Q: What does DFT-HSE06 give for the Ag_Au defect (next to 12 Pd) in Pd8Au3 in C2/m (site fraction 1/9) (remark: doubtful: the cells may differ in a second way, such as a distortion that only some of them made, so their differences needn't come from the stated change)?
A: The substitution energy E_sub is 0.04 eV.

Q: What does DFT-r2SCAN give for the Pt_Cd defect in cadmium selenide (CdSe) in Fm-3m (site fraction 1/27)?
A: The substitution energy E_sub is 1.44 eV.

Q: What does optB88-vdW give for the Na_Ti defect in B11 TiAu (site fraction 1/16) (remark: doubtful: it includes the strain energy of another functional's geometry)?
A: The substitution energy E_sub is 2.34 eV.

Q: What does DFT-PBEsol give for the Ru_Fe defect in ScFeCo2Sb2 in Pmn21 (site fraction 1/4)?
A: The substitution energy E_sub is 0.19 eV.

Task: estimate the DFT-HSE06 result for the Sn_Al defect (site 3 of 3) in In3Al3P5Sb in Pm (site fraction 1/6) (remark: doubtful: it includes the strain energy of another functional's geometry).
Answer: substitution energy E_sub 2.20 eV

Task: estimate the DFT (LDA) result for the P_S defect (site 1 of 3) in Ge2Sb4S3Te5 in Cm (site fraction 1/9) (remark: doubtful: it includes the strain energy of another functional's geometry).
Answer: substitution energy E_sub 0.93 eV

Q: What does DFT-PBEsol give for the Rh_Al defect in WAlO4 in C2/m (site fraction 1/6)?
A: The substitution energy E_sub is 5.79 eV.

Q: What does DFT-PBEsol give for Au substituting for Ni (11-fold site) in Ni6HfGe4 in P-6m2 (1 in 18)?
A: The substitution energy E_sub is 1.19 eV.

Q: What does MACE-MPA-0 (machine-learned potential) give for the Y_La defect (site 3 of 4) in La9InAl2 in P4/mmm (site fraction 1/18)?
A: The substitution energy E_sub is 0.11 eV.

Task: estimate the DFT-r2SCAN result for Br substituting for Se in PbSnSSe in P21/m (1 in 8) (remark: doubtful: the cells may differ in a second way, such as a distortion that only some of them made, so their differences needn't come from the stated change).
Answer: substitution energy E_sub 0.18 eV

Task: estimate the DFT-r2SCAN result for the Au_B defect in zinc-blende boron arsenide (site fraction 1/27).
Answer: substitution energy E_sub 3.56 eV

Q: What does r2SCAN+rVV10 give for the Pb_Na defect in CsNa2H3 in Immm (site fraction 1/18)?
A: The substitution energy E_sub is 2.36 eV.

Task: estimate the PBEsol+D3 result for the Bi_Si defect in chalcopyrite zinc silicon phosphide (site fraction 1/8) (remark: doubtful: it includes the strain energy of another functional's geometry).
Answer: substitution energy E_sub 2.54 eV

Q: What does N12 give for the P_O defect (site 4 of 5) in Bi2Se3O10 in C2/c (site fraction 1/20) (remark: doubtful: it includes the strain energy of another functional's geometry)?
A: The substitution energy E_sub is 4.18 eV.

Q: What does DFT-HSE06 give for the N_O defect (next to 2 Cu) in YCuO3 in Pbcm (site fraction 1/24)?
A: The substitution energy E_sub is 4.30 eV.

Q: What does DFT-HSE06 give for the Nb_Ti defect in TiCu2 in P6/mmm (site fraction 1/9)?
A: The substitution energy E_sub is -0.03 eV.

Q: What does DFT-r2SCAN give for the Se_O defect (1-fold site) in alpha-vanadium(V) oxide in Pmmn (site fraction 1/20)?
A: The substitution energy E_sub is 3.23 eV.

Task: estimate the r2SCAN+D3(BJ) result for the Pt_Sn defect in kesterite CZTSe (site fraction 1/5).
Answer: substitution energy E_sub 1.84 eV

Task: estimate the DFT-PBEsol result for the N_C defect (next to 2 Ti and 4 Zr) in ZrTi2C3 in I4/mmm (site fraction 1/15).
Answer: substitution energy E_sub -2.55 eV

Q: What does DFT-PBEsol give for the As_N defect (next to 1 Ta and 5 Zr) in Zr5TaN6 in Pm (site fraction 1/12)?
A: The substitution energy E_sub is 5.00 eV.

Q: What does rev-vdW-DF2 give for Pb substituting for Ga in Mg2Rh5GaB2 in P4/mbm (1 in 4) (remark: doubtful: it includes the strain energy of another functional's geometry)?
A: The substitution energy E_sub is 2.11 eV.

Q: What does PET-MAD-S 1.6 (machine-learned potential) give for W substituting for Ta in MgSc2TaN4 in P2/m (1 in 4)?
A: The substitution energy E_sub is 2.35 eV.

Q: What does DFT-HSE06 give for the Ag_Zn defect (site 1 of 3) in Ca2PdZn4Si3 in P-4m2 (site fraction 1/12)?
A: The substitution energy E_sub is 0.26 eV.

Task: estimate the r2SCAN+SOC result for the Sb_Se defect in Pb8SSe3Te4 in R-3m (site fraction 1/6) (remark: doubtful: it includes the strain energy of another functional's geometry).
Answer: substitution energy E_sub 1.65 eV